DFT results

Calculations on the Mössbauer hyperfine parameters of 119Sn in Ca6In5Sn [Cmmm, no. 65] with DFT (r2SCAN) yield a δIS (Sn, rel. to CaSnO3 or SnO2) of 2.11 mm/s, a quadrupole splitting ΔEQ of Sn of -0.30 mm/s, an electric field gradient Vzz at Sn of 3.62 ×10²¹ V/m² and a tin electric field gradient (EFG) asymmetry parameter of 0.15.
Calculations on rocksalt HoSe with DFT (r2SCAN) yield a CIELAB lightness L* of 84, a redness (a*) of 2, a CIE 1976 b* coordinate of 41 and a colour coordinate C* (CIELAB) of 41.
With r²SCAN+rVV10, we obtain for C17H16INO2 [P2_1, no. 4] an energy separation between the two highest valence bands of 0.02 eV.
Calculations on CaCuIrO5 [P1, no. 1] with hybrid DFT (HSE06) yield a calculated smallest direct band-gap energy Eg,dir of 0.63 eV.
Calculations on La3Sb2S [P-3m1] with r²SCAN+rVV10 yield an elastic modulus c11 of 110 GPa, an elastic modulus c12 of 35.0 GPa, an elastic modulus c13 of 49.5 GPa, an elastic modulus c33 of 93.5 GPa, an elastic modulus c44 of 54.9 GPa and an elastic modulus c14 of 20.5 GPa.
With r²SCAN+rVV10, we obtain for C10H9FN2O4 [P-1, no. 2] a DOS effective mass md* of the conduction band of 12 m_e, an effective density of states for electrons at room temperature of 1.1e+21 per cm³, an energy distance from the lowest conduction band to the next of 0.00 eV, a mh of 6.1 m_e, a hole DOS effective mass of 5.4 m_e and a NV (300 K) of 3.2e+20 per cm³.
With r²SCAN+rVV10, we obtain for C13H14N2 [P-1, no. 2] a volume per atom of 9 Å^3/atom.
With r²SCAN+U, we obtain for Co3P6O20 [C2221] an electron effective mass along the c axis of 14 m_e.
Calculations on YbAl2As2O7 [R32] with DFT (r2SCAN) yield a heat of formation of -2.5 eV/atom.
Calculations on V5Zn2C3 [R-3m, no. 166] with DFT (r2SCAN) yield a ⟨q_Bader⟩(V) of 1.27 e, a ⟨q_Bader⟩(Zn) of -0.53 e and a ⟨q_Bader⟩(C) of -1.76 e.
With DFT (r2SCAN), we obtain for ZrVSi [I4/mmm, no. 139] a heat of formation of -0.8 eV/atom.
Calculations on Fe3PtAs8 [P2/m, no. 10] with DFT (r2SCAN) yield an electron occupation of the 3d subshell per iron atom of 6.9, an occupied Fe 3d band center relative to the Fermi level of -2.08 eV, an electron occupation of the 5d subshell per platinum atom of 8.7, an occupied Pt 5d band center relative to the Fermi level of -4.41 eV, an electron occupation of the 4s subshell per arsenic atom of 1.7 and an occupied As 4s band center relative to the Fermi level of -11.23 eV.
Calculations on Y11Ru4In9 [Cmmm, no. 65] with DFT (r2SCAN) yield a density of states at the Fermi level of 0.47 per eV per atom.
With r²SCAN+rVV10, we obtain for C25H35NO4 [P1, no. 1] an E_hull of 133 meV per atom, a cohesive energy of the solid of 4.68 eV/atom and a ρ_calc of 1.26 g/cm3.
With DFT (r2SCAN), we obtain for Sc3Cu2Ag3 [P-62m, no. 189] a reflectance (λ = 450 nm) of 47 %, a reflectance (λ = 550 nm) of 55 %, a reflectance (λ = 633 nm) of 58 % and a reflectance (λ = 650 nm) of 57 %.
With r²SCAN+U, we obtain for Na2AcPuO6 [P2_1/c, no. 14] an electric field gradient Vzz at Na of -0.84 ×10²¹ V/m², a sodium electric field gradient (EFG) asymmetry parameter of 0.40, a Na NQCC (absolute value) of 2.11 MHz, a highest-frequency Na NQR line of 1.08 MHz, an electric field gradient Vzz at Ac of -29.7 ×10²¹ V/m² and an actinium electric field gradient (EFG) asymmetry parameter of 0.68.
Calculations on BaSrGdSbO6 [P-1, no. 2] with r²SCAN shifted to the HSE06 gap yield a refractive index at 589 nm in a direction 32° from the a axis of 1.95, a refractive index at 589 nm nearly normal to the ab plane of 1.95 and a RI at 589 nm (vibration direction 33° from b) of 1.97.
With r²SCAN+rVV10, we obtain for Sc6SnSb5 [C2/m, no. 12] a C_abs/V of a small sphere in water (400–700 nm) of 14 μm²/μm³ and a C_abs/V of a small sphere in water (700–1350 nm) of 6.7 μm²/μm³.
With DFT (r2SCAN), we obtain for ScInAl [P-6m2, no. 187] a wavelength of the reflectance dip of 420 nm and a reflectivity at the dip of 49 %.
Calculations on CaYSc2S4 [P2/m, no. 10] with DFT (r2SCAN) yield a wavelength of the reflectance dip of 430 nm and a reflectivity at the dip of 4 %.
Calculations on Zr3CuS [Cmcm, no. 63] with DFT (r2SCAN) yield an interband part of Im ε(ω) at a photon energy of 0.5 eV of 74, an interband part of Im ε(ω) at a photon energy of 0.75 eV of 31, an interband part of Im ε(ω) at a photon energy of 1 eV of 25, an interband part of Im ε(ω) at a photon energy of 1.25 eV of 27, an interband part of Im ε(ω) at a photon energy of 1.5 eV of 24 and an interband part of Im ε(ω) at a photon energy of 2 eV of 18.
Calculations on Tl4CaCd3F12 [Im-3m, no. 229] with DFT (r2SCAN) yield an electron effective mass of 0.57 m_e.
With r²SCAN+rVV10, we obtain for CaIn2Bi5 [I4/mmm] an interband part of Im ε(ω) at a photon energy of 3 eV of 8.8 and an interband part of Im ε(ω) at a photon energy of 5 eV of 4.1.
Calculations on YNi3P2 [C2/m] with DFT (r2SCAN) yield an electron occupation of the 4d subshell per yttrium atom of 2.3, an occupied Y 4d band center relative to the Fermi level of -3.30 eV, an electron occupation of the 3d subshell per nickel atom of 8.9, an occupied Ni 3d band center relative to the Fermi level of -2.32 eV, an electron occupation of the 3p subshell per phosphorus atom of 3.8 and an occupied P 3p band center relative to the Fermi level of -5.16 eV.
With r²SCAN+U+rVV10, we obtain for CsRb2CrCl8 [P2/m] a heat of formation of -1.6 eV/atom.
Calculations on Li2SnP6O18 [P1, no. 1] with DFT (r2SCAN) yield an E_hull of 33 meV per atom, a cohesive energy of the solid of 5.14 eV/atom, a ρ_calc of 2.81 g/cm3 and an energy of formation including the spin-orbit interaction of -2.254 eV/atom.
With DFT (r2SCAN), we obtain for ScTi4Zn5 [P4/mmm, no. 123] an electric field gradient Vzz at Sc of -1.19 ×10²¹ V/m², a scandium electric field gradient (EFG) asymmetry parameter of 0.50, a Sc NQCC (absolute value) of 6.34 MHz and a highest-frequency Sc NQR line of 1.32 MHz.
Calculations on La3Mn2C6 [P6_3/m, no. 176] with DFT (r2SCAN) yield a density of states at the Fermi level of 0.041 per eV per atom.
Calculations on C20H32Ag2N6O6P2 [P-1, no. 2] with r²SCAN+rVV10 yield a nearest-neighbour Ag–O distance of 2.29 angstrom.
With r²SCAN+U, we obtain for Cs4Mn3F10 [I4/mmm] an E_hull of 1 meV per atom and a ρ_calc of 4.89 g/cm3.
With r²SCAN shifted to the HSE06 gap, we obtain for Sr2YPuO6 [P2_1/c, no. 14] a photon energy hν at the 1 per micron onset of direct absorption of 3.92 eV, a calculated absorption onset relative to the band gap of 0.81 eV, a photon energy hν at the 10 per micron onset of direct absorption of 5.03 eV, a direct absorption coefficient at 589 nm of 0.00 per μm and an ideal solar conversion efficiency of a 0.5 micron thick PV cell without phonon-assisted absorption of 0.5 %.
Calculations on RbAgCdBr4 [P2_1/m, no. 11] with r²SCAN+rVV10 yield an E_hull of 72 meV per atom, a cohesive energy of the solid of 2.71 eV/atom and a ρ_calc of 4.70 g/cm3.